Computed values

| Crystal | Symmetry | Case | Theory | Remark | Result |
|---|---|---|---|---|---|
| the third intermediate in the aqueous cleavage of the Si-O bond of SiF3-OSi(CH3)3 (a cluster model of a silylated oxide or low-k film) by HF with H3O⁺ | - | 3 further explicit waters, etchant at 1 mol/L, its parts already together, associative path; at this point: adduct | B3LYP-D4/C-PCM | - | Si-O distance (bond to the leaving group) 1.841 Å |
| a-InGaZnO₄ at a low density of 4.75 g/cm³ | - | O atom (bonded to 1 Ga and 2 Zn at 1.82 to 1.91 Å), defect-free, quenched sample 8 | HSE06 on r2SCAN geometries | such values missed their lab check; a learned potential made the glass | quadrupole coupling C_Q of ¹⁷O 4.73 MHz |
| polar orthorhombic HfO₂ (space group Pca2₁) | - | (001) film at 0% biaxial strain | HSE06 on r2SCAN+rVV10 geometries | not checked against measurements | calculated band gap 6.1 eV |
| cadmium sulphide | P6₃mc | N_S at the (0001) I2 stacking fault, charge -1 | r2SCAN | - | Bader charge of N (on the site nearest the fault plane) -1.35 e; distance from N to its nearest atom (on the site nearest the fault plane) 2.163 Å; Bader charge of N (far from the fault) -1.36 e; distance from N to its nearest atom (far from the fault) 2.163 Å |
| AlMe2Cl adsorbed on bare NiSi(010), in the setting Pnma, whose b is the shortest axis | - | coverage 0.89 per nm², intact | rev-vdW-DF2 | not checked against measurements; may include a relaxation of the slab itself; the thin slab distorts; counts from the monomer, though the vapour can be largely dimers; the surface is metastable, as it has a lower form; at best metastable, as a reacted form is lower in r2SCAN+rVV10 | adsorption energy (negative if bound) -1.60 eV |
| non-polar orthorhombic (Pbcn) HfO2 with La on 6.25% of the cation sites and F on 3.12% of the anion sites | - | stress-free, one quasi-random Hf30La2O62F2 cell | r2SCAN+rVV10 | not checked against measurements | energy relative to the polar Pca21 phase 58.4 meV per formula unit |
| adsorbed CH₄ on Al/Co-terminated CoAl(110) | - | - | detailed balance with unit sticking on r2SCAN+rVV10//rev-vdW-DF2 | the same calculation in rev-vdW-DF2 missed its lab check on binding energies; the slab's lower magnetic state isn't used | log10 of the desorption rate constant in s⁻¹ (200 °C) 11.5; log10 of the desorption rate constant in s⁻¹ (300 °C) 11.5; log10 of the desorption rate constant in s⁻¹ (400 °C) 11.5 |
| bare tungsten(110) | - | reaction HfCp(NMe2)3 → Hf(C5H5)(NMe2)2* + NMe2* (HfCp(NMe2)3 = (cyclopentadienyl)tris(dimethylamido)hafnium) at a full inhibitor layer of hexanethiol (bound by HexSH → C6H13S* + ½ H2; 6.1 per nm²), less one molecule per cell,, 1.48 nm² cell, gas at 10 Pa | transition-state theory on optB88-vdW//r2SCAN+rVV10 | not checked against measurements; from a constrained structure, not a true saddle; the inhibitors move aside, over an unknown barrier; the reference layer relaxed to a lower form; with estimated vibrations | log10 of the rate constant of the reaction from the adsorbed state in s⁻¹ (250 °C) -84.4 |
| amorphous ternary oxide containing indium and gallium in a mole ratio of 1 to 1 | - | O atom (neighbours Ga at 1.83 Å (which has 4 O), In at 2.14 Å (4 O), In at 2.17 Å (6 O); 2.18 Å from the defect) at an O vacancy (charge +2; the missing O was bonded to 1 In and 2 Ga; nearest metals Ga at 2.3 Å, Ga at 2.3 Å, Ga at 2.6 Å, Ga at 2.8 Å and In at 3.1 Å), 1 eV broadening, energy scale calibrated to ZnO's measured peak | r2SCAN with a full core hole | such values missed their lab check; a learned potential made the glass | onset of the O K-edge absorption (where the cross-section reaches 0.25 Mb) 532.01 eV; centroid of the O K-edge absorption (over 528 to 548 eV) 538.23 eV; peak energy of the O K-edge absorption (1st of 4 peaks) 533.4 eV; peak energy of the O K-edge absorption (2nd of 4 peaks) 537.3 eV; peak energy of the O K-edge absorption (3rd of 4 peaks) 539.5 eV; peak energy of the O K-edge absorption (4th of 4 peaks) 543.7 eV |
| wurtzite AlN co-doped with Ga (12.5% of cation sites) and Y (12.5% of cation sites) | - | stress-free, one quasi-random Al36Ga6Y6N48 cell, single domain | r2SCAN+rVV10 | not checked against measurements | elastic constant C11 327 GPa; elastic constant C12 138 GPa; elastic constant C13 119 GPa; elastic constant C33 306 GPa; elastic constant C44 95 GPa |
| the reaction MoOCl3(g) + 3/2 H2O(g) → Mo(s) + 5/4 O2(g) + 3 HCl(g) | - | - | r2SCAN+rVV10//rev-vdW-DF2 | this method missed its lab check, putting depositions too far uphill | electronic reaction energy 6.68 eV; reaction free energy with each gas at 1 bar (200 °C) 5.52 eV; reaction free energy with each gas at 1 bar (300 °C) 5.34 eV; reaction free energy with each gas at 1 bar (400 °C) 5.15 eV |
| the transition state for diffusion of N into the stepped Ir(211) surface | - | 1.4 N atoms/nm², between its most stable site up to 2.15 Å deep and that 2.15 to 4.3 Å deep | rev-vdW-DF2 | - | height of N above the clean surface's top atoms -3.06 Å; distance from N to the nearest Ir 1.85 Å; Bader charge of N -0.80 e |
| the gas-phase dissociation TeCl(SH) → Te(SH) + Cl | - | - | ωB97M-V//ωB97X-D3(BJ) | not checked against measurements | bond dissociation energy at 0 K 2.58 eV |
| the gas-phase reaction Si(iBu)F3 → SiHF3 + Me2C=CH2 | - | - | PBE0-D3(BJ) | not checked against measurements | reaction enthalpy at 298 K 133.5 kJ/mol; reaction entropy at 298 K and 1 bar 158 J/(mol K) |
| Ge(111) capped by a monolayer of Cl, one on each topmost Ge | - | etch step (*Ge)2GeCl2 + HCl(g) → (*Ge)GeCl3 + *GeH (HCl breaking the Ge-Ge back bond; once the site has reacted with 1 HCl), 1.25 nm² cell | RPBE//r2SCAN+rVV10 | r2SCAN+rVV10 missed its lab check on barriers; a barrierless path may exist; a higher saddle may lie on the way; includes the strain of a crowded layer; other bonds change too; the product isn't quite the equation's; the saddle covers only a later part of the step; the saddle covers only part of the step | reverse barrier 1.52 eV |
| bare Ru(0001) | - | C atom (bonded to 3 H and C) of intact adsorbed acetic acid, coverage 0.99 per nm² | r2SCAN ΔSCF on r2SCAN+rVV10 geometries | the hole is probably overscreened in this small cell; a charge-transfer final state, so the main line may lie higher | core-level C 1s binding energy (from the Fermi level, calibrated to one measured line) 285.92 eV |
| a 6-atom Ru cluster on bare IrO2(110) | - | lowest form found, unreacted with the surface | RPBE | the same calculation in r2SCAN+rVV10 missed its lab check; the thin slab distorts | energy per atom relative to the bulk metal 1.15 eV; binding energy per atom against free atoms (positive if bound) 4.83 eV; energy to split into adsorbed clusters of 4 and 2 atoms 1.85 eV; energy to split into adsorbed clusters of 3 and 3 atoms 3.44 eV |
| gas-phase reaction AlCl2(NiPr2) → AlHCl2 + iPrN=CMe2 | - | - | ωB97M(2)//PBE0-D3(BJ) | not checked against measurements | reaction enthalpy at 298 K 155.1 kJ/mol |
| interstitial H in amorphous In-Ga-Zn oxide (In:Ga:Zn = 2:1:3) | - | mean over sites | HSE06 | a learned potential made the glass; not checked against measurements; the RPA puts such levels lower in energy; some of its traps are shallow in r2SCAN, and may ionise in a larger cell | transition level below conduction band (+1/-1) -0.75 eV; transition level below conduction band (+1/-1, after any downhill hop at each charge) -0.75 eV |
| an isolated pair of neutral C and Ne atoms | - | lowest electronic state found, spin-unrestricted | scalar-relativistic r2SCAN | - | expectation value of S² (1.3 Å apart) 2.02; expectation value of S² (1.4 Å apart) 2.02; expectation value of S² (1.5 Å apart) 2.02; expectation value of S² (1.6 Å apart) 2.02; expectation value of S² (1.8 Å apart) 2.01; expectation value of S² (2 Å apart) 2.01 |
| CH on Si-terminated tetragonal MoSi₂(112) at an initial Si adatom coverage of 16.9 × 10¹⁴ cm⁻² | - | 1.24 nm² cell | r2SCAN+rVV10//rev-vdW-DF2 | the same calculation in rev-vdW-DF2 missed its lab check on clean surfaces; the surface itself rearranges; the layer rearranges into a lower form than its reference; the layer has a lower arrangement that the search missed | formation energy (against CH4(g) and H2(g)) 0.96 eV; change in adsorption energy from the clean surface (positive if weaker) 0.11 eV |
| gas-phase dissociation MoCl3(PMe3)2⁺ → MoCl3(PMe3)⁺ + PMe3 | - | - | ωB97M-V//ωB97X-D3(BJ) | not checked against measurements | dissociation energy at 0 K 2.05 eV |
| gas-phase dissociative ionization e⁻ + SiCl3(Me-amd) → SiCl2(Me-amd) + Cl⁺ + 2 e⁻ | - | Me-amd: N,N'-dimethylacetamidinato | r2SCAN-D4//ωB97X-D3(BJ) | not checked against measurements | thermochemical threshold energy at 0 K 17.49 eV |
| gaseous NbI3 | - | name: niobium triiodide | ωB97M-V//ωB97X-D3(BJ) | not checked against measurements; probably a little low, as the bonds to iodine come out too short | vertical electron affinity 2.38 eV; anion vertical detachment energy 2.80 eV |